Simulation summary

Within r2SCAN+rVV10 with HSE06 band edges, orthorhombic AlGaN2(010) [wurtzite (10-10)] covered by tetragonal GeO2(101) is found to have a valence band offset E_v(GeO2) − E_v(AlGaN2) of -1.37 eV and a conduction band offset E_c(GeO2) − E_c(AlGaN2) of -2.00 eV.